Computed values

| Crystal | Space group | Case | Theory | Remark | Result |
|---|---|---|---|---|---|
| Pt-Cu compound Pt₃Cu | No. 166 | - | PBEsol | - | N(E) within ~0.2 eV of E_F 1.218 states/eV per atom; mean Fermi velocity ⟨v_F⟩ 4.013 10⁵ m/s |
| MgSeO4 | I-4 | N substituting for O, 1 in 16 | HSE06 | - | a-axis length 5.438 angstrom; unit cell dimension c 7.896 angstrom; average distance from the dopant site to its nearest neighbor 1.729 angstrom; relative change in volume per atom 1.054 % |
| Ti₁₀PdSb₅ (titanium palladium antimonide) | No. 5 | neutral Ti antisite on the Sb site (next to 10 Ti), 32-atom supercell, referenced to the pure elements | HSE06 | doubtful: it includes the strain energy of another functional's geometry | formation energy 2.32 eV |
| Ag-Cu compound AgCu₅ | No. 123 | - | r2SCAN | - | bulk modulus B_0 147 GPa |
| Sr₂ScNbO₆ (strontium scandium niobium oxide) | No. 14 | (010) surface plane, 11.4 Å thick layer | HSE03 | - | ionization energy 6.60 eV |
| Sr-Mg-Zn compound SrMg₂Zn₂ | No. 139 | (100) surface plane, 11.0 Å thick layer | r2SCAN | - | ⟨d_NN⟩ 2.785 angstrom; slab thickness d between the centres of the outermost atoms 8.684 angstrom; closest atom–atom distance 2.487 angstrom |
| Ga₆P₂As₃Sb | No. 8 | (010) surface plane, 12.0 Å thick layer | HSE06 | - | calculated lowest direct band-gap energy E_dir 1.901 eV |
| SrPdAgGe2 | I-4m2 | Co substituting for Pd, 1 in 5 | r2SCAN | - | N(E) within ~0.4 eV of E_F 0.430 states/eV per atom; spin polarization near the Fermi level -4.50 %; total magnetization of the cell 1.793 Bohr magnetons; max. atomic spin moment m_s 1.882 Bohr magnetons |
| PbO2 | Pnnm | (010) surface, 12.5 Å film | HSE06 | - | CBM depth below vacuum 7.64 eV |
| Cr-Pd-Au compound CrPd₃Au | No. 15 | - | MACE-MPA-0 (machine-learned potential) | not the ground state | G_Hill 49.75 GPa; isotropic Young's modulus in the Voigt–Reuss–Hill (VRH) scheme 133.9 GPa; ν_H 0.346; aggregate compressional wave velocity V_P 4.202 km/s; isotropic aggregate V_S 2.038 km/s; θ_D from the mean sound velocity 272.0 K |
| Zr4Sn2CN | P-3m1 | (11-20) surface, 6.6 Å film | r2SCAN | - | N(E) within ~0.2 eV of E_F 0.598 states/eV per atom |
| Ca-Pt-Zn compound CaPtZn₃ | - | thin film exposing the (110) face, ~10 Å thick ({112} of the parent tetragonal lattice), outermost Ca replaced by Ba | PBEsol | doubtful | N(E) within ~0.2 eV of E_F 0.420 states/eV per atom |
| Zn₆STe₅ | No. 6 | Al substituting for Zn (site 5 of 6), 1/12 substitution | LDA | - | ΔE_sub 0.97 eV |
| PbZnTe₂ (lead zinc telluride) | No. 156 | two-dimensional crystal, 1-layer slab | HSE06+D3 | - | calculated bandgap 1.90 eV |
| NaGaGeS₄ | No. 82 | B substituting for Ge, 1/4 substitution | LDA | - | total magnetization of the cell 1 Bohr magnetons; max. atomic spin moment m_s 0.219 Bohr magnetons |
| V-Ni-Ga compound V₄NiGa | No. 65 | (100) surface plane, 3.9 Å thick layer | MVS | - | electron work function 4.52 eV |
| Co-Cu-Al compound CoCuAl | No. 107 | - | r2SCAN | - | cell volume per atom 11.6 Å3/atom |
| La-Ru-Sn compound La₃Ru₂Sn₇ | No. 10 | neutral La monovacancy (next to 4 Ru and 10 Sn), 24-atom supercell, referenced to the pure elements | r2SCAN | doubtful: it includes the strain energy of another functional's geometry | formation energy 3.97 eV |
| Cd₃S₂Se | No. 71 | neutral S monovacancy, 30-atom supercell, referenced to the pure elements | SevenNet-0 (machine-learned potential) | - | formation energy 1.47 eV |
| HfNi₂Si₂ (hafnium nickel silicide) | No. 139 | Ru substituting for Hf, 1/5 substitution | r2SCAN | - | a-axis length 3.647 angstrom; unit cell dimension c 9.847 angstrom; ⟨d⟩ from the doped site to its 16 NNs 2.934 angstrom; relative change in volume per atom -1.842 % |
| BiSb₃S₂Se₄ | No. 6 | - | r2SCAN+D3(BJ) | - | enthalpy of formation -0.34 eV atom⁻¹ |
| Y-Sc-Rh-Pd compound YScRhPd | No. 44 | - | HSE06 | - | cell volume per atom 19.0 Å3/atom |
| Cs₂LiCrBr₆ (cesium lithium chromium bromide) | No. 164 | - | r2SCAN | doubtful | electron effective mass m* 1.87 mₑ |
| Ca-Cu-Ga compound Ca₃Cu₂Ga₉ | No. 12 | - | HSE06 | - | N(E) within ~0.4 eV of E_F 0.192 states/eV per atom |
| Zr₂TiGeO₈ | No. 35 | P substituting for O (site 1 of 4), 1/16 substitution | WC | - | calculated occupied-unoccupied gap 0.575 eV |
| Tl₂ZrCl₄Br₂ | No. 12 | - | PBEsol | without LO-TO splitting | highest phonon wavenumber at q = 0 (without LO–TO splitting) 304 cm^-1 |
| LiLuS₂ (lithium lutetium sulfide) | No. 166 | - | PBEsol | - | calculated bandgap 1.74 eV |
| Ta-Mo-Fe compound TaMoFe₄ | No. 216 | neutral Fe antisite on the Ta site, 24-atom supercell | PBEsol | - | N(E) within ~0.4 eV of E_F 1.332 states/eV per atom; spin polarization near the Fermi level -1.82 %; total magnetization of the cell 18.32 Bohr magnetons; max. atomic spin moment m_s 2.037 Bohr magnetons |
| In5Al3As8 | Cm | neutral In vacancy (site 2 of 5), 32-atom cell | r2SCAN+D3(BJ) | - | calculated largest gap near E_F 0.585 eV; calculated occupied-unoccupied gap 0.000 eV |
| LaZnPO | No. 129 | (100) surface plane, 12.0 Å thick layer | PBEsol | - | surface energy per unit area 0.98 J/m² |
| UO₂F₂ (uranyl difluoride) | No. 166 | N substituting for O, 1/14 substitution | LDA+U | doubtful | calculated largest gap near E_F 2.348 eV |
| Nb₂MoAlC₂ (niobium molybdenum aluminum carbide) | No. 156 | - | vdW-DF2 | - | N(E) within ~0.4 eV of E_F 0.495 states/eV per atom |